Computed values

We ran HISS on Ni$_{2}$AgIn$_{2}$ (P$\bar{3}$m1, trigonal) and found that its density of states within about 0.2 eV of the Fermi energy is 0.336 states/eV per atom.
We ran r²SCAN+SOC on a (110) slab of Nb$_{3}$Au (P4/mmm, tetragonal) (slab thickness = 7.1 Å) and found that its density of states within about 0.2 eV of the Fermi energy is 0.892 states/eV per atom.